wurtzite gallium nitride, lithium dopant on a gallium site (LiGa), defect conc. 1E20/cm³, zero charge, 2 unpaired e⁻ by r2SCAN + T-matrix and Boltzmann transport (remark: this method missed its lab check; leaves out scattering by the defect's spin or reorientation; the change in the bonds probably reaches beyond the atoms calculated; sensitive to a small gap between the defect's levels) -> mean phonon-defect scattering rate (1 THz) 0.35 ns⁻¹, mean phonon-defect scattering rate (1.5 THz) 1.7 ns⁻¹, mean phonon-defect scattering rate (2 THz) 4.9 ns⁻¹, mean phonon-defect scattering rate (3 THz) 25 ns⁻¹, mean phonon-defect scattering rate (4 THz) 81 ns⁻¹, mean phonon-defect scattering rate (6 THz) 80 ns⁻¹
zincblende GeSi, iridium dopant on a germanium site (IrGe), ordered structure, neutral charge state with 1 unpaired electron, defect concentration 1×10²⁰ cm⁻³ by r2SCAN + T-matrix and Boltzmann transport (remark: this method missed its lab check; leaves out scattering by the defect's spin or reorientation; the real, disordered material conducts heat much less well) -> mean phonon-defect scattering rate (0.5 THz) 0.14 ns⁻¹, mean phonon-defect scattering rate (1 THz) 3.5 ns⁻¹, mean phonon-defect scattering rate (1.5 THz) 77 ns⁻¹, mean phonon-defect scattering rate (2 THz) 190 ns⁻¹, mean phonon-defect scattering rate (3 THz) 85 ns⁻¹, mean phonon-defect scattering rate (4 THz) 68 ns⁻¹